gaseous CrO2(OH), name: hydroxodioxochromium by CCSD(T)//ωB97X-D3(BJ) (remark: not checked against measurements; a large triples correction; spin-contaminated) => VIE 10.05 eV, IE_ad 9.84 eV
the aqueous cleavage of the Si-Ge bond of Si(OSiH3)2(GeH3)-GeH3 (a cluster model of SiGe under its native oxide) by water, 3 further explicit waters, in pure water, direct path with no adduct by ωB97M-V/SMD//B3LYP-D4 (remark: this method missed its lab check) => ΔG of the reactant complex vs. separated reactants (25 °C) 25.1 kJ mol⁻¹, ΔG‡(TS1) from separated reactants for Si–O formation, Si–Ge cleavage and H transfer at 25 °C 71.8 kJ mol⁻¹, Gibbs free energy of the intermediate (bond cleaved, new group on the central atom) relative to the separated reactants at 25 °C 45.9 kJ mol⁻¹, G(product complex) − G(separated reactants) at 25 °C -85.7 kJ mol⁻¹
F/a-HfO2 at 6.7 F atoms nm⁻², C atom (bonded to H, N and C; one of 2 alike) of intact adsorbed pyridine, coverage 0.84 per nm² by HSE06 ΔSCF on r²SCAN+rVV10 geometries (remark: not checked against measurements; one small patch, and a learned potential made the glass; the surface is metastable, as it has a lower form) => core-level C 1s binding-energy shift (relative to C bonded to H, N and C in gaseous pyridine) 0.31 eV
gas-phase ion-pair formation e⁻ + SiH2Ph → SiHPh⁺ + H⁻ + e⁻ by PBE0-D3(BJ)//ωB97X-D3(BJ) (remark: not checked against measurements) => thermodynamic threshold (T = 0 K) 9.98 eV